{"compound": "amorphous In-Ga-Zn-O (In:Ga:Zn = 1:2:1)", "system": "O atom (neighbours Ga at 1.85 Å (which has 4 O), Ga at 1.87 Å (4 O), Zn at 1.99 Å (3 O); 2.55 Å from the defect) at an O vacancy (charge 0; the missing O was bonded to 1 In, 2 Ga and 1 Zn; nearest metals In at 1.4 Å, Ga at 1.8 Å, Zn at 2.5 Å, Ga at 2.5 Å and Ga at 3.5 Å), broadened by 1 eV, energy scale aligned to the experimental peak of ZnO", "method": "LAK with a full core hole on r2SCAN geometries", "remark": "not checked against measurements; a learned potential made the glass", "oxygen K-edge photoabsorption cross section at peak 1 of 2 [Mb]": 1.08, "X-ray absorption cross-section σ at the 2nd of 2 O K-edge peaks [Mb]": 0.47}
{"compound": "amorphous In-Ga-Zn-O (In:Ga:Zn = 1:1:4)", "system": "mean spectrum of 8 random O atoms, pristine, quenched model 3, 1 eV broadening, energies calibrated against the measured ZnO peak", "method": "LAK with a full core hole on r2SCAN geometries", "remark": "not checked against measurements; a learned potential made the glass", "O K-edge XAS cross section at the maximum of the sole peak [Mb]": 0.99}
{"compound": "amorphous InGaZnO4", "system": "O atom (neighbours Ga at 1.80 Å (which has 4 O), Ga at 1.88 Å (5 O), Zn at 1.92 Å (5 O)), pristine, quenched model 1, 1 eV broadening, energies calibrated against the measured ZnO peak", "method": "r2SCAN with a full core hole", "remark": "not checked against measurements; a learned potential made the glass", "oxygen K-edge photoabsorption cross section at peak 1 of 3 [Mb]": 0.94, "X-ray absorption cross-section σ at the 2nd of 3 O K-edge peaks [Mb]": 1.07, "O K-edge absorption cross section at the 3rd of 3 peaks [Mb]": 0.77}
{"compound": "amorphous In-Ga-Zn oxide (In:Ga:Zn = 10:1:1)", "system": "O atom (of a hydroxyl; neighbours In at 2.08 Å (which has 5 O), In at 2.13 Å (6 O); H at 0.970 Å; 0.97 Å from the defect) at interstitial H (charge +1; as a hydroxyl; nearest metals In at 2.5 Å, In at 2.7 Å, Ga at 2.7 Å, In at 2.8 Å and In at 2.9 Å), 1 eV broadening, energy scale calibrated to ZnO's measured peak", "method": "r2SCAN with a full core hole", "remark": "not checked against measurements; a learned potential made the glass; includes a lasting rearrangement of the glass", "oxygen K-edge photoabsorption cross section at peak 1 of 3 [Mb]": 1.05, "X-ray absorption cross-section σ at the 2nd of 3 O K-edge peaks [Mb]": 0.95, "O K-edge absorption cross section at the 3rd of 3 peaks [Mb]": 0.54}
{"compound": "amorphous In-Ga-Zn-O (In:Ga:Zn = 1:1:2)", "system": "O atom (of a hydroxyl; neighbours Ga at 1.91 Å (which has 4 O), Zn at 2.00 Å (4 O); H at 0.968 Å; 0.97 Å from the defect) at interstitial H (charge +1; as a hydroxyl; nearest metals Ga at 2.4 Å, Zn at 2.5 Å, Ga at 3.2 Å, In at 3.3 Å and In at 3.6 Å), broadened by 1 eV, energy scale aligned to the experimental peak of ZnO", "method": "r2SCAN with half a core hole", "remark": "not checked against measurements; a learned potential made the glass", "O K-edge XAS cross section at the maximum of the sole peak [Mb]": 1.58}
{"compound": "amorphous In-Ga-Zn-O (In:Ga:Zn = 5:1:6)", "system": "O atom (neighbours Ga at 1.85 Å (which has 4 O), Zn at 2.03 Å (4 O), In at 2.12 Å (5 O); 3.22 Å from the defect) at an O vacancy (charge 0; the missing O was bonded to 3 In; nearest metals In at 1.3 Å, In at 2.2 Å, In at 3.0 Å, Zn at 3.3 Å and In at 3.3 Å), broadened by 1 eV, energy scale aligned to the experimental peak of ZnO", "method": "LAK with a full core hole on r2SCAN geometries", "remark": "not checked against measurements; a learned potential made the glass; includes a lasting rearrangement of the glass", "oxygen K-edge photoabsorption cross section at peak 1 of 4 [Mb]": 1.04, "X-ray absorption cross-section σ at the 2nd of 4 O K-edge peaks [Mb]": 0.77, "O K-edge absorption cross section at the 3rd of 4 peaks [Mb]": 0.62, "peak absorption cross section σ_peak at the oxygen K edge (4th peak out of 4) [Mb]": 0.36}
{"compound": "amorphous In-Ga-Zn-O (In:Ga:Zn = 3:1:1)", "system": "O atom (neighbours In at 2.06 Å (which has 7 O), In at 2.09 Å (6 O), In at 2.15 Å (5 O)), pristine, quenched model 1, 1 eV broadening, energies calibrated against the measured ZnO peak", "method": "r2SCAN with a full core hole", "remark": "not checked against measurements; a learned potential made the glass", "oxygen K-edge photoabsorption cross section at peak 1 of 3 [Mb]": 0.99, "X-ray absorption cross-section σ at the 2nd of 3 O K-edge peaks [Mb]": 0.66, "O K-edge absorption cross section at the 3rd of 3 peaks [Mb]": 0.72}
{"compound": "amorphous In-Ga-Zn-O (In:Ga:Zn = 2:1:1)", "system": "O atom (neighbours Ga at 1.82 Å (which has 4 O), Ga at 1.87 Å (6 O), In at 2.20 Å (6 O)), pristine, quenched model 4, 1 eV broadening, energies calibrated against the measured ZnO peak", "method": "r2SCAN with half a core hole", "remark": "not checked against measurements; a learned potential made the glass", "oxygen K-edge photoabsorption cross section at peak 1 of 3 [Mb]": 0.99, "X-ray absorption cross-section σ at the 2nd of 3 O K-edge peaks [Mb]": 0.87, "O K-edge absorption cross section at the 3rd of 3 peaks [Mb]": 1.03}
{"compound": "indium gallium oxide (amorphous, 1 In per 1 Ga)", "system": "O atom (of a hydroxyl; neighbours In at 2.18 Å (which has 6 O), In at 2.19 Å (6 O); H at 0.981 Å; 0.98 Å from the defect) at interstitial H (charge +1; as a hydroxyl; nearest metals In at 2.7 Å, In at 2.7 Å, In at 2.7 Å, Ga at 3.0 Å and In at 3.3 Å), broadened by 1 eV, energy scale aligned to the experimental peak of ZnO", "method": "r2SCAN with a full core hole", "remark": "not checked against measurements; a learned potential made the glass", "oxygen K-edge photoabsorption cross section at peak 1 of 3 [Mb]": 0.78, "X-ray absorption cross-section σ at the 2nd of 3 O K-edge peaks [Mb]": 1.00, "O K-edge absorption cross section at the 3rd of 3 peaks [Mb]": 1.26}
{"compound": "indium zinc oxide (amorphous, 1 In per 1 Zn)", "system": "O atom (neighbours Zn at 1.97 Å (which has 3 O), In at 2.12 Å (5 O), In at 2.23 Å (5 O), In at 2.27 Å (6 O); 2.7 Å from the defect) at an O vacancy (charge +2; the missing O was bonded to 2 In and 2 Zn; nearest metals Zn at 2.3 Å, In at 2.5 Å, In at 2.7 Å, Zn at 3.1 Å and Zn at 3.2 Å), broadened by 1 eV, energy scale aligned to the experimental peak of ZnO", "method": "LAK with a full core hole on r2SCAN geometries", "remark": "not checked against measurements; a learned potential made the glass", "oxygen K-edge photoabsorption cross section at peak 1 of 2 [Mb]": 1.01, "X-ray absorption cross-section σ at the 2nd of 2 O K-edge peaks [Mb]": 0.67}
{"compound": "indium gallium oxide (amorphous, 3 In per 1 Ga)", "system": "O atom (neighbours In at 2.05 Å (which has 5 O), In at 2.11 Å (6 O), In at 2.15 Å (6 O)), pristine, quenched model 1, 1 eV broadening, energies calibrated against the measured ZnO peak", "method": "LAK with a full core hole on r2SCAN geometries", "remark": "not checked against measurements; a learned potential made the glass", "oxygen K-edge photoabsorption cross section at peak 1 of 4 [Mb]": 1.35, "X-ray absorption cross-section σ at the 2nd of 4 O K-edge peaks [Mb]": 0.54, "O K-edge absorption cross section at the 3rd of 4 peaks [Mb]": 0.51, "peak absorption cross section σ_peak at the oxygen K edge (4th peak out of 4) [Mb]": 0.44}
{"compound": "amorphous In-Ga-Zn-O (In:Ga:Zn = 1:3:2)", "system": "O atom (neighbours Ga at 1.82 Å (which has 4 O), Ga at 1.84 Å (4 O), Zn at 2.25 Å (5 O), Zn at 2.41 Å (5 O)), pristine, quenched model 2, 1 eV broadening, energies calibrated against the measured ZnO peak", "method": "LAK with a full core hole on r2SCAN geometries", "remark": "not checked against measurements; a learned potential made the glass", "oxygen K-edge photoabsorption cross section at peak 1 of 3 [Mb]": 1.46, "X-ray absorption cross-section σ at the 2nd of 3 O K-edge peaks [Mb]": 0.90, "O K-edge absorption cross section at the 3rd of 3 peaks [Mb]": 0.45}